Simulation summary

Au₅Ba (space group #191), V_Au (q = 0) (6-fold site), 36-atom host supercell | r2SCAN meta-GGA | average displacement of first-nearest-neighbor atoms away from the defect site -0.058 Å | largest displacement magnitude among host-lattice atoms 0.126 Å
(010) CoMnP surface (space group #62), 5.1 Å thick film | DFT-LDA | highest spin moment of any atom 3.207 μB
Bi₂Se₂S (space group #62) | DFT (PBE) (remark: doubtful: it includes the strain energy of another functional's geometry) | excess enthalpy over a mechanical mixture of Pnma Bi₂Se₃ and Pnma Bi₂S₃ 11.73 meV/atom
SnCdPbTe₃ (space group #156), V_Te (q = 0) (next to 3 Pb and 3 Sn), 24-atom host supercell | r2SCAN meta-GGA | average DOS within approximately ±0.4 eV of the Fermi level 0.226 states/eV per atom
(11-20) ordered In₀.₅Ga₀.₅Bi surface (space group #156), 9.4 Å thick film | PBE+D3 | ionization potential 4.35 eV
(100) WNbSi₄ surface (space group #65), 9.1 Å thick film | vdW-DF-cx (remark: doubtful: it includes the strain energy of another functional's geometry) | specific surface energy 2.62 J/m^2
CuPt-ordered GaAlAs2 (space group R3m), Sb substituting for As (next to 1 Al and 3 Ga), 1 in 14 | DFT (PBEsol) | energy of substitution 0.57 eV
SiC (space group P3m1), P substituting for C (site 2 of 5), 1 in 20 | DFT (PBEsol) (remark: doubtful) | energy of substitution 2.31 eV